Calculated properties

Within LDA, SnSiS4 (I-4) is found to have an average electron effective mass of 0.34 m_0.

Within vdW-DF, trigonal RbSnAs (P3m1) is found to have an average electron effective mass of 0.41 m_0.

monoclinic Ca2TaN3 (C2/c) was studied in r²SCAN+D3(BJ)-ATM, where its average electron effective mass equals 0.51 m_0.

triclinic Cd2HgS2Se (P1) was studied in BEEF-vdW, where its average electron effective mass equals 0.24 m_0.

triclinic Ag4TeS7 (P1) was studied in OFR2, where its average electron effective mass equals 0.51 m_0.

Within r2SCAN, orthorhombic magnesium tungstate (Cmcm) (remark: doubtful) is found to have an average electron effective mass of 4.80 m_0.

tetragonal Na2RuO2Cl4 (I4/mmm) was studied in PBEsol (remark: doubtful), where its average electron effective mass equals 2.56 m_0.

tetragonal CsLiHgSe2 (I-4m2) was studied in PBEsol, where its average electron effective mass equals 0.14 m_0.

Within r²SCAN+D3(BJ), rhombohedral MgZnAsI (R-3m) is found to have an average electron effective mass of 0.32 m_0.

monoclinic Na2CaHfTe4 (P2/m) was studied in MN15-L (remark: doubtful), where its average electron effective mass equals 0.42 m_0.

cubic Sr6HfO8 (Fm-3m) was studied in PBEsol, where its average electron effective mass equals 0.45 m_0.

Within r2SCAN, orthorhombic CsRbLi4F6 (Cmmm) is found to have an average electron effective mass of 0.57 m_0.

Within PBEsol, orthorhombic BaSrCdAs2 (Cmc21) is found to have an average electron effective mass of 0.11 m_0.

tetragonal Al4NAs2P (I-4) was studied in r2SCAN, where its average electron effective mass equals 0.24 m_0.

Within rVV10, monoclinic Bi3AsS2Se4 (Cm) (remark: doubtful: the gap is so narrow that the bands may be inverted) is found to have an average electron effective mass of 0.34 m_0.

orthorhombic LaBr2Cl (Cmcm) was studied in HISS, where its average electron effective mass equals 1.77 m_0.

Within PBEsol, rhombohedral LiGeNO (R3m) is found to have an average electron effective mass of 0.28 m_0.

Sr2AuP (R-3m) was studied in r2SCAN, where its average electron effective mass equals 0.27 m_0.

Within rVV10, Cu2Bi2O2SSe (P4mm) is found to have an average electron effective mass of 0.20 m_0.

ZnGa2O4 (Imma) was studied in r²SCAN+D4, where its average electron effective mass equals 0.25 m_0.

orthorhombic Cs2TaOBr3Cl2 (Fmm2) was studied in LDA, where its average electron effective mass equals 1.06 m_0.

Within optPBE-vdW, monoclinic YScCu2Te4 (P2/m) (remark: doubtful: the gap is so narrow that the bands may be inverted) is found to have an average electron effective mass of 0.35 m_0.

Within HSE06, tetragonal PbCdSe2 (P4/nmm) is found to have an average electron effective mass of 0.30 m_0.

Within TASK, monoclinic Li2SiTe3 (Cc) (remark: doubtful) is found to have an average electron effective mass of 1.32 m_0.